Task: estimate the r2SCAN result for Sc2Fe (space group P-1).
Answer: bulk modulus 69 GPa

Q: What does r2SCAN give for Ga3Al5N8 (space group I-43m)?
A: The bulk modulus is 205 GPa.

Task: estimate the r2SCAN result for YBiO₃ (space group R3c, rhombohedral).
Answer: bulk modulus 48 GPa

Q: What does r2SCAN give for MgInGaS₄ (space group P4₁22, tetragonal)?
A: The bulk modulus is 80 GPa.

Task: estimate the r2SCAN+U+rVV10 result for V₂OF₈ (space group Cc, monoclinic).
Answer: bulk modulus 22 GPa

Task: estimate the r2SCAN result for K2LaSb3O10 (space group Pnn2).
Answer: bulk modulus 107 GPa

Q: What does r2SCAN+rVV10 give for BaBeTe2 (space group I4/mcm)?
A: The bulk modulus is 43 GPa.

Task: estimate the r2SCAN result for LaFe₉Si₄ (space group I4/mcm, tetragonal).
Answer: bulk modulus 115 GPa

Task: estimate the r2SCAN result for Ni₄CoTe₈ (space group P-3m1, trigonal).
Answer: bulk modulus 60 GPa

Task: estimate the PBEsol result for Sc4TaC4 (space group C2/m).
Answer: bulk modulus 159 GPa

Task: estimate the r2SCAN result for CoIr₂ (space group P6₃/mmc, hexagonal).
Answer: bulk modulus 314 GPa

Task: estimate the r2SCAN result for Au₂Al₃Pb (space group P-3m1, trigonal).
Answer: bulk modulus 69 GPa